Compound; Case; Method; Remark; Pd-H bond distance [angstrom]; min. Pd-Pd bond distance [angstrom]; Length of the longest palladium–palladium bond [angstrom]
bare Pd(111); "surface Pd atom (bonded to H and 9 Pd; level with the adsorbate-free surface's top heavy atom; one of 2 alike) beside reacted HCl (split into Cl (on Pd) and H (on Pd)), coverage 0.95 per nm²"; r²SCAN+rVV10; other products may be lower; 1.78; 2.71; 2.83